Computed values

According to r2SCAN+rVV10, CuOF<sub>2</sub> (C2/m, monoclinic) has an electron effective mass along b of 2.7 m₀.
According to r2SCAN+rVV10, C<sub>9</sub>H<sub>6</sub>AuClN<sub>3</sub>PS<sub>3</sub> (P-1, triclinic) has a m<sub>e</sub>* at 19° from [01−1] of 6.4 m₀, an electron effective mass in a direction tilted 21 degrees from the a axis of 8.1 m₀ and a m<sub>e</sub>* at 8° from [111] of 15 m₀.
According to r2SCAN+rVV10, C<sub>13</sub>H<sub>14</sub>AgClN<sub>2</sub>O<sub>4</sub>S<sub>2</sub> (P-1, triclinic) has a m<sub>e</sub>* at 13° from [10−1] of 1.7 m₀, a m<sub>e</sub>* at 8° from [101] of 4.5 m₀ and an electron effective mass m* along a direction tilted 3° from the reciprocal axis b* of 15 m₀.
At the r2SCAN level, Nb<sub>3</sub>Mg<sub>2</sub>Bi<sub>3</sub>O<sub>14</sub> (R-3m, rhombohedral) shows an electron effective mass in the ab plane of 0.99 m₀ and an electron effective mass along c of 0.34 m₀.
According to r2SCAN+rVV10, Fr<sub>3</sub>H<sub>2</sub>I (P-3m1, trigonal) has an electron effective mass in the ab plane of 0.48 m₀ and an electron effective mass along c of 0.40 m₀.
At the r2SCAN level, DyPaMoO6 (P42nm) shows an electron effective mass in the ab plane of 15 m₀ and an electron effective mass along c of 7.9 m₀.
According to r2SCAN, Ru<sub>2</sub>ZnSr<sub>6</sub>O<sub>12</sub> (C2/m, monoclinic) has an electron effective mass along b of 6.1 m₀ and an electron effective mass along a direction 7° from [001] of 18 m₀.
According to r2SCAN+U, Ba2La2NiW2O12 (R-3m) has an electron effective mass in the ab plane of 2.0 m₀ and an electron effective mass along c of 27 m₀.
According to r2SCAN+U, MnCuAg<sub>2</sub>O<sub>4</sub> (P2/m, monoclinic) has a m<sub>e</sub>* at 6° from [10−1] of 0.44 m₀, a m<sub>e</sub>* at 16° from [101] of 0.65 m₀ and an electron effective mass along b of 0.81 m₀.
According to r2SCAN+rVV10, AcTeF (P63/mmc) has an electron effective mass in the ab plane of 0.38 m₀ and an electron effective mass along c of 0.24 m₀.
At the r2SCAN+rVV10 level, W3MoTe6Se2 (P3m1) shows an electron effective mass in the ab plane of 0.31 m₀.
According to r2SCAN+rVV10, C<sub>3</sub>H<sub>12</sub>BiCl<sub>3</sub>N<sub>6</sub>S<sub>3</sub> (Cc, monoclinic) has a m<sub>e</sub>* at 7° from [101] of 1.4 m₀, an electron effective mass along b of 2.6 m₀ and a m<sub>e</sub>* at 25° from [10−1] of 3.7 m₀.
According to r2SCAN, PdV2O6 (C2/m) has an electron effective mass along a direction 18° from [001] of 0.85 m₀, a m<sub>e</sub>* (18° from a*) of 2.5 m₀ and an electron effective mass along b of 3.3 m₀.
At the r2SCAN+U level, Ca4Mn2O7 (Cmce) shows an electron effective mass along c of 13 m₀ and an electron effective mass along b of 32 m₀.
According to r2SCAN+U, Ca<sub>3</sub>CoSe<sub>4</sub>O<sub>12</sub> (I4<sub>1</sub>/a, tetragonal) has an electron effective mass in the ab plane of 13 m₀ and an electron effective mass along c of 18 m₀.
At the r2SCAN+rVV10 level, InSiSe<sub>3</sub> (P-31m, trigonal) shows an electron effective mass in the ab plane of 0.15 m₀ and an electron effective mass along c of 0.19 m₀.
According to r2SCAN+rVV10, CdAlSbS (R3m) has an electron effective mass in the ab plane of 0.21 m₀ and an electron effective mass along c of 0.14 m₀.
According to r2SCAN+rVV10, AlInNa<sub>2</sub>Te<sub>4</sub> (I-4, tetragonal) has an electron effective mass in the ab plane of 0.29 m₀ and an electron effective mass along c of 0.35 m₀.
At the r2SCAN+rVV10 level, C5H7BClNO2 (Pc) shows an electron effective mass along b of 8.9 m₀ and a m<sub>e</sub>* (5° from a*) of 12 m₀.
According to r2SCAN+rVV10, C<sub>6</sub>H<sub>5</sub>Br<sub>3</sub>Se (C2/c, monoclinic) has an electron effective mass along a direction 3° from [001] of 0.36 m₀, a m<sub>e</sub>* (3° from a*) of 0.54 m₀ and an electron effective mass along b of 21 m₀.
At the r2SCAN+rVV10 level, Sc<sub>2</sub>CaSe<sub>4</sub> (P2/m, monoclinic) shows an electron effective mass along b of 0.33 m₀, a [101]-direction electron mass of 0.40 m₀ and a m<sub>e</sub>* at 2° from [10−1] of 4.0 m₀.
According to r2SCAN, WBa<sub>2</sub>O<sub>5</sub> (Pnma, orthorhombic) has an electron effective mass along b of 0.57 m₀, an effective electron mass in the a direction of 6.9 m₀ and an electron effective mass along c of 25 m₀.
At the r2SCAN level, TiAg<sub>2</sub>CaF<sub>8</sub> (P2/m, monoclinic) shows an electron effective mass along b of 16 m₀ and a m<sub>e</sub>* at 7° from [101] of 37 m₀.
At the r2SCAN+rVV10 level, PdKH<sub>2</sub>Cl<sub>8</sub> (P-1, triclinic) shows an effective electron mass in the a direction of 2.4 m₀ and an electron effective mass m* along a direction tilted 8° from the reciprocal axis b* of 20 m₀.
At the r2SCAN level, NpNF (Pmmn, orthorhombic) shows an electron effective mass along b of 7.5 m₀, an effective electron mass in the a direction of 21 m₀ and an electron effective mass along c of 25 m₀.
At the r2SCAN+U level, NaCo3(HAsO4)2(AsO4) (C2/c) shows an electron m* at 17° relative to the a–b plane normal of 0.40 m₀, an electron effective mass along b of 0.41 m₀ and an electron effective mass in a direction tilted 17 degrees from the a axis of 0.45 m₀.
According to r2SCAN+U+rVV10, MnRbSeCl<sub>6</sub> (P1, triclinic) has a m<sub>e</sub>* at 3° from [110] of 1.8 m₀, a m<sub>e</sub>* at 25° from [10−1] of 8.7 m₀ and a m<sub>e</sub>* at 15° from [1−11] of 27 m₀.
According to r2SCAN+U, MnCePb2O6 (No. 12) has an electron effective mass along b of 13 m₀ and a m<sub>e</sub>* at 8° from [10−1] of 40 m₀.
According to r2SCAN, NaBiS<sub>2</sub>O<sub>8</sub> (P2<sub>1</sub>/m, monoclinic) has a m<sub>e</sub>* (4° from a*) of 0.81 m₀, an electron effective mass along b of 2.0 m₀ and an electron effective mass along a direction 4° from [001] of 2.4 m₀.
At the r2SCAN level, Ce<sub>2</sub>O<sub>2</sub>S (P-3m1, trigonal) shows an electron effective mass in the ab plane of 2.5 m₀ and an electron effective mass along c of 2.1 m₀.
At the r2SCAN level, Nd<sub>4</sub>Ge<sub>3</sub>S<sub>12</sub> (R3c, rhombohedral) shows an electron effective mass in the ab plane of 4.7 m₀ and an electron effective mass along c of 2.0 m₀.
At the r2SCAN+U+rVV10 level, VBr<sub>3</sub> (P-1, triclinic) shows a m<sub>e</sub>* at 28° from b of 3.0 m₀, an electron effective mass along a direction 5° from [001] of 5.3 m₀ and a m<sub>e</sub>* (29° from a*) of 15 m₀.